DFT results

| crystal | space group | system | method | remark | result |
|---|---|---|---|---|---|
| reaction Rh(C2H4)2(acac)* → Rh(C2H4)(acac)* + C2H4* on Rh(211) precovered with 7.9 O per nm² | - | 1.78 nm² cell, acac: acetylacetonate | harmonic transition-state theory on r2SCAN+rVV10//rev-vdW-DF2 | the same calculation in rev-vdW-DF2 missed its lab check on clean surfaces' barriers; the surface itself rearranges; any barrier to entering the layer is left out; DFT didn't follow the whole path; the slab's lower magnetic state isn't used; may be too fast, as any rise to the separated fragments isn't counted | log10(s_r) at 300 °C, with s_r the reactive sticking coefficient without blocking by the layer 0.0 |
| w-aluminum nitride | - | carbon dopant on an aluminum site, total spin moment of 1 μB in the +2 charge state and 0 μB in the +1 charge state | r2SCAN | one charge would lose its carrier to a band; such values missed their lab check | reorganisation energy λ for q = +1, starting at the q = +2 equilibrium geometry 1.26 eV |
| a 6-atom In cluster on bare β-Mo2N(001) | - | lowest form found, unreacted with the surface | PBEsol | the same calculation in r2SCAN+rVV10 missed its lab check; a larger cell may hold a lower, longer shape | island binding energy per atom with respect to well-separated adatoms (> 0 if bound) 0.08 eV; E_(N−1) + E_1 − E_N (adsorbed clusters and isolated adatom) -0.04 eV; binding energy per atom relative to free atoms (positive = bound) 3.29 eV; energy cost of dividing into two surface-bound clusters with 4 and 2 atoms 0.23 eV; energy cost of dividing into two surface-bound clusters with 3 and 3 atoms 0.07 eV |
| monoclinic IGZO | P2/m | nitrogen dopant on an oxygen site next to an indium vacancy defect, Ga and Zn ordered in rows, charge +1, spin 1/2, on the In site with 6 O at a mean 2.19 Å and the O site with 1 Ga and 3 In at a mean 2.15 Å, about C1 symmetry, nucleus: In with 6 O at 2.13 to 2.42 Å, 2.84 Å from the atom with the most spin | HSE06 | - | quadrupolar coupling constant C_Q of ¹¹⁵In 204 MHz; quadrupolar asymmetry parameter η_Q 0.53; atomic spin population (Voronoi partitioning) 0.002 electrons; net s-electron spin within the atom's projector augmented-wave sphere 0.001 electrons; integrated p spin density inside the atomic PAW sphere 0.001 electrons |
| rock-salt magnesia | - | aluminum interstitial, 1E20 defects/cc, defect charge +1, free-carrier scattering off | r2SCAN + T-matrix and Boltzmann transport | this method missed its lab check on dopants that give free carriers; the defect's scattering is probably a little low | phononic thermal conductivity k_ph at 200 K 40.7 W m⁻¹ K⁻¹; phononic thermal conductivity k_ph at 400 K 24.3 W m⁻¹ K⁻¹; phononic thermal conductivity k_ph at 600 K 17.3 W m⁻¹ K⁻¹ |
| InAl3As4 | P-43m | Y on Al's site, an ordered alloy | HSE06 | - | only stable charge state 0.00 e |
| adsorbate-free Cu (100) facet | - | surface Cu atom (bonded to 8 Cu, and to N of the adsorbate; 0.1 Å above the adsorbate-free surface's top heavy atom) beside intact adsorbed NH3, coverage 0.99 × 10¹⁴ cm⁻² | RPBE ΔSCF on r2SCAN+rVV10 geometries | - | Cu 2p3/2 binding energy (referenced to the Fermi level, calibrated to one measured line) 932.42 eV; Cu 2p3/2 binding energy shift relative to the substrate peak -0.39 eV |
| a Si dangling bond (backed by two Si and one Ge) with N in place of the Si near the interface of SiO2 on Si0.5Ge0.5(001) strained to Si | - | 0.8 Å into the Si0.5Ge0.5 from interface 2 | HSE06 | one site in one model | integrated spin density in charge state 0 0.00 μ_B; minimum bond length at the N atom (N–Si bond), charge state 0 1.818 Å; IAO charge of the N atom, charge state 0 -0.93 e |
| ferroelectric orthorhombic hafnium dioxide | - | titanium dopant on a hafnium site, charge -2, spin 1, about C1 symmetry, nucleus: O with 3 Hf at 2.11 to 2.17 Å and 1 Ti at 2.19 Å, 2.19 Å from the atom with the most spin | HSE06 | the electron may be partly the host's own | oxygen-17 hyperfine interaction tensor eigenvalue closest to zero 1.40 MHz; intermediate-magnitude principal value of the ¹⁷O hyperfine tensor 1.96 MHz; principal component of A(¹⁷O) with the largest absolute value 3.17 MHz; core contribution to the ¹⁷O Fermi contact term 0.26 MHz |
| (101) face of alpha-cristobalite SiO2 carrying 4.9 hydroxyls per square nanometre as single silanols | - | C atom (in C12H14Y; bonded to 3 H and C; one of 2 alike) of the adsorbed product of the step O-H* + Y(MeCp)3 → O-Y(MeCp)2* + MeCpH, coverage 0.61 × 10¹⁴ cm⁻² | r2SCAN on r2SCAN+rVV10 geometries | the product may have lower forms | atoms-in-molecules (AIM) charge on C in the ground state 0.07 e; QTAIM charge of C in the presence of the core hole, including the hole's charge -1.10 e; change in adsorbate Bader electron population from the ground state to the core-hole state (overestimates electron transfer) 0.05; CLS_max − CLS_min for C 1s over like atoms (initial state) 0.08 eV |
| (CH3)3CNH2 adsorbed on Mo(110) with an O precoverage of 10.7 nm⁻² | - | A = 1.12 nm² | rev-vdW-DF2 | the layer has a lower arrangement that the search missed | net atoms-in-molecules (AIM) charge of the adsorbate 0.17 e; adsorption-induced work function change -1.16 eV; highest-frequency harmonic mode of the adsorbate 3332 cm-1 |
| the reaction SiHCl3* → SiHCl2* + Cl* on Si-terminated ZrSi2(021) (axes c < a < b) | - | - | harmonic transition-state theory on optB88-vdW//rev-vdW-DF2 | the same calculation in rev-vdW-DF2 missed its lab check on barriers; the saddle is mainly another motion than the bond's breaking | 200 °C forward rate constant, log10(k/s⁻¹) 8.4; 300 °C forward rate constant, log10(k/s⁻¹) 9.1; 400 °C forward rate constant, log10(k/s⁻¹) 9.5; common logarithm of the rate constant of the back reaction in s⁻¹ per site, at 300 °C and unit coverages -3.3; log10 of the reaction probability per gas-surface collision at 300 °C -3.1 |